First-principles data

## SiGe [C2/m], (001)-oriented surface, 6.7 Å film with H-terminated surfaces
GGA-PBEsol results
shortest distance between two atoms other than H: 2.368 Å

## SnGe [P2₁]
HSE results
shortest distance between two atoms other than H: 2.502 Å